Simulation summary

CaB6 (calcium boride) in #221, neutral interstitial boron, 56-atom supercell, B-rich conditions by SCAN (remark: doubtful: it includes the strain energy of another functional's geometry) -> defect formation energy 3.68 eV
alpha-quartz germanium(IV) oxide by LDA -> highest zone-centre vibration of the computed cell 866.2 cm⁻¹
MgZn4S5 in #160 by PBE -> energy of formation -1.03 eV per atom
InGa3AlPAs4 in #8 by PET-OMat-S (machine-learned potential) -> volume 24.2 Å³ per atom
Ta2NbAl9 in #12 by PET-OMat-S (machine-learned potential) -> shear modulus (Hill average) 90.40 GPa, Young's modulus (Hill average) 219.6 GPa
low cristobalite (silicon(IV) oxide), (001)-oriented surface, 7.1 Å slab by PBE -> ionization potential 8.09 eV [lab value: SiO2 (amorphous): ionisation energy = 9.4 eV]
Ba2ZrPbO6 in Fm-3m by HSE06@PBE -> calculated band gap 3.98 eV
GaAl2As3 in C2/m by PBEsol -> density of states within about 0.4 eV of the Fermi level 0.436 states/eV per atom
Li3Al2 in #166, aluminum-site lead, 1 out of 14 by LDA -> density of states within about 0.4 eV of the Fermi level 0.187 states/eV per atom
A15 Zr3Au, gold-site silver, 1 out of 8 by PBEsol -> lattice constant a 5.453 Å, mean distance from the doped site to its 12 nearest neighbours 3.063 Å, change in volume per atom 0.229 %
CuPt-ordered In2PAs in #160, (11-20)-oriented surface, 6.3 Å slab by HSE06 -> calculated band gap 1.02 eV
SnS2 (stannic sulfide) in #205, (110)-oriented surface, 6.8 Å slab by PBE (remark: doubtful: the gap is so narrow that the bands may be crossed or inverted) -> calculated smallest direct gap 0.505 eV [lab value: bulk SnS2 (CdI2 type (C6), P-3m1): smallest direct gap = 2.88 eV (direct transition, optical absorption)]
HfZrTi2O8 in #82 by SevenNet-0+D3(BJ) (machine-learned potential) -> volume 10.7 Å³ per atom
Ti7CN6 in #166, nitrogen-site oxygen (site 2 of 3), with 5.56% oxygen by optB86b-vdW -> density of states within about 0.4 eV of the Fermi level 0.388 states/eV per atom
Hf3Zr2N5 in Immm by PET-OMAD-S (machine-learned potential) -> energy of formation -1.96 eV per atom
Ga2AlP2As in #8 by LDA (remark: doubtful) -> mean electron mass 0.37 electron masses
In8TeSSe6 in #156, neutral indium vacancy (site 4 of 8), supercell of 48 atoms by r²SCAN+D3(BJ) -> mean outward shift of the defect site's first shell of neighbours -0.736 Å, largest shift of a host atom 2.104 Å
ScGe2SbSe5 in #156, atomically thin sheet, 1L by rev-vdW-DF2 -> hole mass (harmonic mean over directions) 0.281 m_e
PdPtGeSi in #31 by MACE-MPA-0 (machine-learned potential) -> transverse speed of sound in a polycrystal 2.183 km/s, elastic Debye temperature 291.0 K
AlGa2As3 in #36 by PET-MAD-S 1.6+D3(BJ) (machine-learned potential) (remark: without LO-TO splitting) -> top optical phonon 357 cm⁻¹
Cr (elemental chromium) in #229, (111)-oriented surface, 7.3 Å slab by PBEsol -> work function 4.30 eV [lab value: Cr (Im-3m): work function = 4.5 eV (approximate)]
HfZrSi4 in Pmma, (100) surface, 3.7 Å film by PBE -> density of states within about 0.2 eV of the Fermi level 0.595 states/eV per atom
Ga3AlP2As2 in Cm, (010) surface, 3.9 Å film by HSE06@PBE -> calculated smallest direct gap 2.669 eV
C11b NbSi2 in I4/mmm, (001) surface, 12.2 Å film by PBEsol -> calculated band gap 0.00 eV [lab value: bulk NbSi2 (P6222): band gap = 0 eV (a metal, no gap)]
LiSc in #123 by LDA -> calculated band gap 0.00 eV
LaAgOS (lanthanum silver oxysulfide) in #129, (100)-oriented surface, 12.3 Å slab by PBE -> mean distance to the nearest neighbour 2.447 Å, distance between the film's outermost nuclei 10.19 Å, shortest distance between two atoms 2.225 Å
RuAl2 in #139 by r²SCAN -> lattice constant a 3.121 Å, lattice constant c 8.439 Å, density 6.262 g/cm³, mean distance to the nearest neighbour 2.584 Å, shortest distance between two atoms 2.584 Å [lab value: RuAl2 (Fddd): density = 6.206 g/cm³ (X-ray)]
Li2Sn5 in #127 by PBEsol -> density of states within about 0.4 eV of the Fermi level 0.363 states/eV per atom
NbFe6Ge6 in #191, (10-11)-oriented surface, 3.8 Å slab by PBE -> mean distance to the nearest neighbour 2.407 Å, distance between the film's outermost nuclei 4.415 Å, shortest distance between two atoms 2.356 Å
VTaC2 in #166 by rev-vdW-DF2 -> density of states within about 0.2 eV of the Fermi level 0.386 states/eV per atom, mean Fermi velocity 5.089 10⁵ m/s
rhombohedral chromic bromide, atomically thin sheet, 1L by rev-vdW-DF2 -> largest spin moment on one atom 2.904 μB
ScAlN2 in #123, (110)-oriented surface, 8.6 Å slab by r²SCAN (remark: doubtful: it includes the strain energy of another functional's geometry) -> surface energy 1.08 J/m²